Computed values

Ru5Co3 [P3m1] / PET-OMat-S (machine-learned potential) / elastic stiffness constant C$_{44}$: 119.9 GPa / isotropic Poisson ratio (VRH): 0.259 / polycrystalline P-wave velocity: 6.192 km s⁻¹ / transverse sound velocity v$_{t}$ of the polycrystalline aggregate: 3.530 km s⁻¹ / elastic Debye temperature θ$_{D}$: 499.2 K
Ga$_{4}$AsSb$_{3}$ [P$\bar{4}$m2], neutral $\mathrm{V_{Sb}}$ (site 1 of 2), 32-atom cell, from the pure elements / r2SCAN meta-GGA / defect formation enthalpy ΔH$_{f}$: 3.22 eV
Sc$_{3}$Pd$_{2}$(110) surface [P4/mmm], 4.6 Å film / r2SCAN meta-GGA / density of states within about 0.2 eV of the Fermi energy: 1.050 states/eV per atom
SrRuTeO$_{6}$ [P312], $\mathrm{F_{O}}$, 1 in 18 / DFT (PBEsol) / energy of substitution: -0.69 eV
Gd$_{4}$PdGa$_{12}$ [Im$\bar{3}$m], $\mathrm{Sn_{Ga}}$ (9-fold site), 1 in 24 / r2SCAN meta-GGA / density of states within about 0.4 eV of the Fermi energy: 0.283 states/eV per atom / maximum local spin moment: 6.806 μ_B
BiSeI [P2$_{1}$/m], 2D slab, 2 layers / TASK / ionization potential (IP): 6.38 eV [observed: BiSeI (Pnma): ionisation energy = 6.3 eV (approximate; BiOI contamination observed on sample surface)]
KAg3ZrSe3S [R3m] / r2SCAN meta-GGA / electron effective mass: 0.30 m_0
TlCuMnSe$_{2}$ [I$\bar{4}$m2], neutral $\mathrm{Mn_{Cu}}$, 25-atom cell, from the pure elements / HSE06 hybrid DFT (remark: not the ground state; doubtful: it includes the strain energy of another functional's geometry) / defect formation enthalpy ΔH$_{f}$: 0.47 eV
Ti$_{7}$Co$_{3}$ [P6$_{3}$mc], neutral $\mathrm{Ti_{i}}$, 40-atom cell, Ti-rich / DFT (PBEsol) / defect formation enthalpy ΔH$_{f}$: 1.17 eV
Sc$_{6}$Ga$_{2}$O [Fm$\bar{3}$m] / DFT (PBEsol) / atomic volume: 18.0 A^3/atom
IrSi [P21/c], (100) surface, 12.6 Å film / DFT (PBEsol) / specific surface energy: 1.87 J m⁻²
MgGa(11$\bar{2}$0) surface [P$\bar{6}$m2], 9.5 Å film / r2SCAN meta-GGA / electron work function: 3.34 eV
TaRhCo$_{4}$ [F$\bar{4}$3m] / AM05 / density of states within about 0.4 eV of the Fermi energy: 1.401 states/eV per atom / DOS spin polarization near E$_{F}$: -52.75 % / maximum local spin moment: 1.301 μ_B
TiNb$_{8}$ [I4/mmm], $\mathrm{Mo_{Nb}}$ (next to 6 Nb and 2 Ti), 1 in 24 / r2SCAN meta-GGA / energy of substitution: -0.26 eV
SnSi$_{6}$C [Cm] / r2SCAN meta-GGA / E$_{form}$: 0.22 eV per atom
Ge$_{2}$SeTe [P2$_{1}$/m], 2D slab, 1 layer / HSE06 hybrid DFT / E$_{vac}$ − E$_{CBM}$: 3.50 eV